HSE06 predicts that the (11-20) surface of Ga3AlPSb3 [P3m1] (8.4 Å film) has an average nearest-neighbor distance of 2.518 Å, a geometric slab thickness excluding atomic radii of 7.102 Å and a minimum interatomic distance of 2.296 Å.
HSE06 gives the Mg<sub>2</sub>Pb<sub>3</sub>S<sub>3</sub>Se<sub>2</sub>(11-20) surface [R3m] (4.0 Å slab) an average nearest-neighbor distance of 2.585 Å, a geometric slab thickness excluding atomic radii of 2.162 Å and a minimum interatomic distance of 2.464 Å.
HSE06+D3 predicts that a two-dimensional structure of In<sub>2</sub>SeTe [Cm] (1 layer thick) has an average nearest-neighbor distance of 2.716 Å, a vertical distance between the top and bottom atoms of 3.535 Å, an a of 4.185 Å and a unit-cell edge length b of 11.18 Å.
PBEsol predicts that the GdKTe<sub>4</sub>(100) surface [P4/nbm] (6.7 Å slab) has an average nearest-neighbor distance of 2.964 Å, a geometric slab thickness excluding atomic radii of 5.564 Å and a minimum interatomic distance of 2.788 Å.
PBEsol predicts that the NdSe<sub>2</sub>Tl(11-20) surface [R-3m] (4.2 Å slab) (remark: not the ground state) has an average nearest-neighbor distance of 2.841 Å, a geometric slab thickness excluding atomic radii of 2.114 Å and a minimum interatomic distance of 2.776 Å.
r2SCAN gives the Al<sub>3</sub>HfPd<sub>4</sub>(11-20) surface [R-3m] (11.0 Å slab) an average nearest-neighbor distance of 2.617 Å, a geometric slab thickness excluding atomic radii of 9.083 Å and a minimum interatomic distance of 2.539 Å.
PBEsol gives the Fe<sub>2</sub>Sn<sub>13</sub>(001) surface [P-1] (15.7 Å slab) an average nearest-neighbor distance of 2.598 Å, a geometric slab thickness excluding atomic radii of 14.14 Å and a minimum interatomic distance of 2.362 Å.
PBEsol gives the Ag<sub>2</sub>Au<sub>3</sub>Sn<sub>2</sub>(110) surface [C2/m] (7.6 Å slab) an average nearest-neighbor distance of 2.765 Å, a geometric slab thickness excluding atomic radii of 6.970 Å and a minimum interatomic distance of 2.744 Å.
r2SCAN predicts that the InMgSc<sub>3</sub>(001) surface [Cmcm] (7.0 Å slab) has an average nearest-neighbor distance of 3.025 Å, a geometric slab thickness excluding atomic radii of 5.010 Å and a minimum interatomic distance of 2.978 Å.
HSE06 gives the Al<sub>4</sub>GaP<sub>2</sub>Sb<sub>3</sub>(010) surface [Cm] (8.3 Å slab) an average nearest-neighbor distance of 2.460 Å, a geometric slab thickness excluding atomic radii of 7.104 Å and a minimum interatomic distance of 2.319 Å.
PBEsol predicts that the Fe<sub>7</sub>Mn(100) surface [I4/mmm] (9.9 Å slab) has an average nearest-neighbor distance of 2.393 Å, a geometric slab thickness excluding atomic radii of 7.896 Å and a minimum interatomic distance of 2.376 Å.
r2SCAN predicts that the Bi<sub>2</sub>HfP<sub>2</sub>Ti<sub>3</sub>(11-20) surface [P3m1] (9.2 Å slab) has an average nearest-neighbor distance of 2.507 Å, a geometric slab thickness excluding atomic radii of 8.249 Å and a minimum interatomic distance of 2.342 Å.